{"compound": "methylated a-SiO₂ representing SiOCH, with surface densities of 2.8 nm⁻² for Si-CH₃ and 1.4 nm⁻² for OH", "system": "reaction [CO2]H* + RuO4 → [CO2]ORuO2(OH)* at a full inhibitor layer of HCOOH (bound by HCOOH + OH* → CHO2* + H2O; 1.4 per nm²), surface cell area 1.45 nm², p = 10 Pa", "method": "transition-state theory on HSE06-D3(BJ)//r2SCAN+rVV10", "remark": "not checked against measurements; one patch of a glass that a learned potential made; the slab may have a lower form; with estimated vibrations", "log₁₀ of the net reaction rate per surface site (s⁻¹) at 150 °C, side reactions ignored": -2.7, "log₁₀ of the net reaction rate per surface site (s⁻¹) at 250 °C, side reactions ignored": -2.1, "log₁₀ of the net reaction rate per surface site (s⁻¹) at 350 °C, side reactions ignored": -1.7}